Computed values

| Formula | Symmetry | Case | Method | Remark | Result |
|---|---|---|---|---|---|
| MnPdGe | Ima2 | (101) surface, slab: large | RPBE | - | E_ads(O) from RPBE 0.17 eV |
| Ir8Na9O24 | P-1 | (001) face, slab: large | RPBE | relaxed again to a volume 9% larger than its try's | E_ads(O) from RPBE 3.22 eV; ΔE_OOH* (RPBE) 4.39 eV; difference in adsorption energy (O minus OOH) calculated with the RPBE functional -1.17 eV |
| Ga3Pt9Er2 | C2/c | (001) face | RPBE | - | E_ads(O) from RPBE -0.39 eV; ΔE_CO* (RPBE) -1.75 eV; difference in adsorption energy (O minus CO) calculated with the RPBE functional 1.36 eV |
| purple plague (Al2Au) | Fm-3m | (110) face, slab: large | RPBE | - | E_ads(O) from RPBE -1.73 eV |
| L12 Al3Zr | - | (111) face | RPBE | - | E_ads(O) from RPBE -1.37 eV |
| PdTe2 | P-3m1 | (0001) face, slab: large | RPBE | - | E_ads(O) from RPBE 1.91 eV; ΔE_OH* (RPBE) 1.02 eV; difference in adsorption energy (O minus OH) calculated with the RPBE functional 0.89 eV |
| L10 PtFe | - | (101) face, slab: large | RPBE | - | E_ads(O) from RPBE 0.15 eV |
| Pd9Au2Hg2InSb2 | Amm2 | (001) surface | RPBE | - | E_ads(O) from RPBE 2.73 eV; ΔE_OOH* (RPBE) 4.31 eV; difference in adsorption energy (O minus OOH) calculated with the RPBE functional -1.58 eV |
| In4AuCuRh6Mn4 | P21 | (001) face, slab: large | RPBE | - | E_ads(O) from RPBE 0.34 eV; ΔE_CO* (RPBE) -0.64 eV; difference in adsorption energy (O minus CO) calculated with the RPBE functional 0.99 eV |
| Zn3Pt | Pm-3m | (111) face, slab: large | RPBE | relaxed again to a volume 8% larger than its try's | E_ads(O) from RPBE 0.40 eV; ΔE_CO* (RPBE) -0.70 eV; difference in adsorption energy (O minus CO) calculated with the RPBE functional 1.10 eV |
| AlCu4Pt4 | I4/mmm | (301) face | RPBE | - | E_ads(O) from RPBE 0.63 eV; ΔE_CO* (RPBE) -1.46 eV; difference in adsorption energy (O minus CO) calculated with the RPBE functional 2.09 eV |
| AuPd | I41/amd | (112) face, slab: large | RPBE | - | E_ads(O) from RPBE 2.06 eV; ΔE_OH* (RPBE) 1.02 eV; difference in adsorption energy (O minus OH) calculated with the RPBE functional 1.04 eV |
| Cu3Mg | Pm-3m | (111) face | RPBE | relaxed again to a volume 8% larger than its try's | E_ads(O) from RPBE 0.26 eV; ΔE_CO* (RPBE) -0.50 eV; difference in adsorption energy (O minus CO) calculated with the RPBE functional 0.76 eV |
| shandite-type Pb2Pd3S2 | - | (0001) face | RPBE | - | E_ads(O) from RPBE 1.70 eV; ΔE_CO* (RPBE) -0.18 eV; difference in adsorption energy (O minus CO) calculated with the RPBE functional 1.87 eV |
| PtNi2 | P21/m | (001) face, slab: large | RPBE | - | E_ads(O) from RPBE 1.13 eV |
| Rh6RuMg4P6 | Im-3m | (111) face | RPBE | - | E_ads(O) from RPBE 0.15 eV; ΔE_CO* (RPBE) -1.36 eV; difference in adsorption energy (O minus CO) calculated with the RPBE functional 1.51 eV |
| SmPt3Ge | P4/nmm | (201) surface | RPBE | - | E_ads(O) from RPBE 0.51 eV; ΔE_CO* (RPBE) -1.07 eV; difference in adsorption energy (O minus CO) calculated with the RPBE functional 1.58 eV |
| Ga2Fe3 | R-3m | (0001) face | RPBE | - | E_ads(O) from RPBE -0.11 eV |
| Mo8Nb12Sc2Pd7Se8S32 | R3m | (0001) face, slab: large | RPBE | - | E_ads(O) from RPBE 2.71 eV |
| Ni4Fe5 | C2/m | (001) face, slab: large | RPBE | - | E_ads(O) from RPBE 0.02 eV |
| CePt3 | Pm-3m | (111) surface | RPBE | - | E_ads(O) from RPBE 0.48 eV; ΔE_CO* (RPBE) -1.22 eV; difference in adsorption energy (O minus CO) calculated with the RPBE functional 1.70 eV |
| Bi2LaO3N | P21/m | (001) face | RPBE | - | E_ads(O) from RPBE 2.07 eV |
| CuPd6La2 | Fm-3m | (111) face | RPBE | - | E_ads(O) from RPBE 0.13 eV; ΔE_CO* (RPBE) -1.38 eV; difference in adsorption energy (O minus CO) calculated with the RPBE functional 1.51 eV |
| Pd2CuLaS4 | P42/mmc | (211) face | RPBE | - | E_ads(O) from RPBE 0.79 eV; ΔE_CO* (RPBE) -0.89 eV; difference in adsorption energy (O minus CO) calculated with the RPBE functional 1.68 eV |
| Ti22N29 | C2/m | (001) face, slab: large | RPBE | - | E_ads(O) from RPBE 1.45 eV |
| Ni4Li2GeSi | Pmmn | (001) face | RPBE | - | E_ads(O) from RPBE -0.22 eV; ΔE_CO* (RPBE) -1.55 eV; difference in adsorption energy (O minus CO) calculated with the RPBE functional 1.32 eV |
| Bi2Hf2N | P-3m1 | (0001) face, slab: large | RPBE | - | E_ads(O) from RPBE 2.41 eV |
| W2TaNaN4 | P63/mmc | (0001) face, slab: large | RPBE | - | E_ads(O) from RPBE 0.75 eV |
| Sn2Ni3Li | Pnnm | (001) face | RPBE | - | E_ads(O) from RPBE 0.48 eV; ΔE_CO* (RPBE) -1.23 eV; difference in adsorption energy (O minus CO) calculated with the RPBE functional 1.71 eV |
| Sn5HgAu2Ni12 | Fmm2 | (010) face | RPBE | relaxed again to a volume 8% larger than its try's | E_ads(O) from RPBE 2.65 eV; ΔE_OOH* (RPBE) 4.48 eV; difference in adsorption energy (O minus OOH) calculated with the RPBE functional -1.83 eV |
| Cu2Pt4NiCo2 | P-3m1 | (0001) face, slab: large | RPBE | - | E_ads(O) from RPBE 2.39 eV; ΔE_OOH* (RPBE) 4.39 eV; difference in adsorption energy (O minus OOH) calculated with the RPBE functional -2.01 eV |
| FeB | Pnma | (410) face | RPBE | - | E_ads(O) from RPBE -0.33 eV |